Task: estimate the vdW-DF-C09 result for the (100) face of CaHfIr [P4/nmm, #129] (4.5 Å slab).
Answer: electron work function 1.9 eV

Q: What does HISS give for a sheet of Mg2MnCl6?
A: The calculated largest gap near EF is 6.113 eV, the calculated energy gap between occupied and unoccupied states is 6.113 eV and the largest single-site spin moment (m_max) is 4.651 μB.

Task: estimate the BEEF-vdW result for MgNi3PdAg4 [Imm2, #44].
Answer: magnetic moment 0.1 μB/atom

Task: estimate the optPBE-vdW result for the (11-20) surface of Zr2TiVN4 [R3m] (6.2 Å film).
Answer: electron work function 3.4 eV